low-density amorphous InGaZnO4 (4.75 g/cm³) with one O atom replaced by F, O position, pre-defect bond distances (Å): 1.88 (Ga), 2.01 (Zn), 2.26 (In), 2.45 (In) by DD-PBE0 (remark: a learned potential made the glass; not checked against measurements; one site in one model; includes a lasting rearrangement of the glass) → Fermi level, counted upwards from the conduction band minimum, at which the ion takes two electrons and parts into a neutral O vacancy and a distant ion (charge +1) 0.02 eV